First-principles data

Task: estimate the DFT-HSE06 result for C1 In1 Sc2 (space group R3m, #160).
Answer: mean density of states in a window of roughly ±0.2 eV centred on EF 0.278 states/eV per atom and average Fermi velocity 5.001 10⁵ m/s

Q: What does DFT-PBEsol give for Cd1 O5 Sn2 (space group Cmcm, #63)?
A: The lowest zone-centre optic mode frequency (negative when imaginary) is 63.90 cm⁻¹.

Q: What does r2SCAN+D3(BJ)-ATM give for Hf2 S1 Se5 Ti1 (space group Cm, #8) (at 6 GPa)?
A: The mean density of states in a window of roughly ±0.2 eV centred on EF is 0.107 states/eV per atom.

Q: What does rev-vdW-DF2 give for In2GaAlAsP3 (space group Cm) (remark: doubtful: it includes the strain energy of another functional's geometry)?
A: The enthalpy of mixing ΔH_mix from the Cm end members In2GaAlAs4 and In2GaAlP4 is 2.096 meV/atom.

Task: estimate the DFT-PBEsol result for As1 Bi2 N1 (space group P4/mmm, #123) (remark: doubtful).
Answer: average Fermi velocity 5.096 10⁵ m/s

Q: What does DFT-PBEsol give for InAl3As2Sb2 (space group R3m)?
A: The B0 is 58 GPa.

Task: estimate the PET-OMat-S (machine-learned potential) result for C1 Ge1 Sn2 (space group P63mc, #186) (-2.4% (10-10) biaxial strain).
Answer: lowest zone-centre optic mode frequency (negative when imaginary) 37.15 cm⁻¹

Q: What does r2SCAN+D3(BJ)-ATM give for α-Zn2V2O7?
A: The ⟨ε∞⟩ is 4.148 and the orientationally averaged refractive index in the long-wavelength limit is 2.037.